Simulation summary

Ag2Au3Sc5O10 (space group C2/m) / HSE06 / calculated minimum direct band gap 3.36 eV / calculated band gap with SOC 2.97 eV